Within rev-vdW-DF2//r2SCAN+rVV10, the reaction C5H13O2Si* + H* → C3H8 + C2H6O2Si* at a full inhibitor layer of trimethoxy(propyl)silane (bound by Si(nPr)(OMe)3 + H* → SiC5H13O2* + CH4O; 2.8 per nm²) on a-SiO2 (4.1 OH/nm²) (1.45 nm² supercell) (remark: r2SCAN+rVV10 missed its lab check on layers' densities and losses; one patch of a glass that a learned potential made; the slab has a lower form) is found to have a reaction energy (to the adsorbed products) of -0.80 eV, a reaction energy (to the separated products) of -0.66 eV and a desorption energy of the gaseous product of 0.14 eV.
Within optB88-vdW//rev-vdW-DF2, the elementary step cyclo[C(CC)CHCHCCHCH]* + O* -> cyclo[C(CC)CCHCCHCH]* + OH* on the Ru(10-11) surface (remark: not checked against measurements) is found to have a reaction energy (each species adsorbed separately) of 0.72 eV.
the MoF5* + Al* → MoF4* + AlF* step on the (110) surface of Mo was studied in RPBE//rev-vdW-DF2 (remark: this method puts whole depositions too far uphill), where its reaction energy (each species adsorbed separately) equals -1.39 eV.
CHCHC(a) → CHC(a) + CH(a) on the rhodium (111) surface was studied in r2SCAN+rVV10//rev-vdW-DF2 (remark: not checked against measurements; the slab's lower magnetic state isn't used), where its reaction energy (each species adsorbed separately) equals -0.16 eV.
Within RPBE//rev-vdW-DF2, the reaction Ir(acac)3* + O* → Ir(acac)2* + CH3C(O)2CHC(CH3)O* on Ir(111) (acac: acetylacetonate) (remark: this method puts whole depositions too far uphill) is found to have a reaction energy (each species adsorbed separately) of -0.41 eV.
The reaction MoCl5 → MoCl4* + Cl* at a full inhibitor layer of hexafluoroacetylacetone (enol) (bound by Hhfac → C5HO2F6* + ½ H2; 2.0 per nm²), less one molecule per cell, on bare W(110) surface (1.48 nm² supercell) was studied in optB88-vdW//r2SCAN+rVV10 (remark: not checked against measurements), where its reaction energy (from the separated reactants to the adsorbed products) equals -5.61 eV.
C2H5(a) → C2H4(a) + H(a) on CoSi2(110)-Co/Si was studied in optB88-vdW//rev-vdW-DF2 (remark: not checked against measurements), where its reaction energy (each species adsorbed separately) equals -0.09 eV.
The reaction HfCp(NMe2)3 → C11H22HfN3* + H* (by C-H scission; HfCp(NMe2)3 = (cyclopentadienyl)tris(dimethylamido)hafnium) at a full inhibitor layer of methanethiol (bound by MeSH → CH3S* + ½ H2; 6.1 per nm²) on bare Cu(111) surface (1.48 nm² supercell) was studied in rev-vdW-DF2//r2SCAN+rVV10 (remark: not checked against measurements; other bonds change too; the inhibitors move aside, over an unknown barrier), where its reaction energy (from the separated reactants to the adsorbed products) equals 0.72 eV.
Within RPBE//r2SCAN+rVV10, the ligand transfer F* + Hhfac → hfac* + HF, which hands hfac to a top In atom (originally bonded to 6 F) on InF3(01-12) (1.17 nm² surface cell) (remark: not checked against measurements; the product has a lower form) is found to have a reaction energy (from the separated reactants to the separated products) of 1.29 eV and a desorption energy of the gaseous product of 0.61 eV.
Within optB88-vdW//rev-vdW-DF2, AlClI3(a) → AlI3(a) + Cl(a) on RhAl(110)-Al/Rh (remark: this method puts whole depositions too far uphill) is found to have a reaction energy (each species adsorbed separately) of -0.34 eV.
The etch step (*Si)SiF3 + HF(g) + NH3(g) → *SiH + NH3(g) + SiF4(g) (HF breaking the last Si-Si back bond, with NH3 as the proton's relay; once the site has reacted with 2 HF) on Si(110), with one H on each top Si atom (1.25 nm² cell) was studied in HSE06-D3(BJ)//r2SCAN+rVV10 with a CCSD(T) cluster correction (remark: not checked against measurements; may include the relief of strain in an etched pit), where its reaction energy (from the separated reactants to the separated products) equals -2.66 eV, its reaction energy (from the separated reactants to the adsorbed products, before desorption) equals -3.07 eV and its desorption energy of both gaseous products equals 0.41 eV.